{"formula": "CdPb4S4Se", "sg": "R3m", "case": "+2.25% uniaxial strain along [11-20], other dimensions held", "xc": "WC", "calculated minimum direct band gap [eV]": 0.541}